According to LDA+U, ScIn3Cr2O12 (Amm2) (remark: doubtful: it includes the strain energy of another functional's geometry) has an energy of mixing from In2CrO6 and Sc2CrO6 in the I-42m structure of 10.56 meV/atom. According to HSE, Sc3InCr2O12 (Amm2) (remark: doubtful: it includes the strain energy of another functional's geometry) has an energy of mixing from In2CrO6 and Sc2CrO6 in the I-42m structure of 7.532 meV/atom.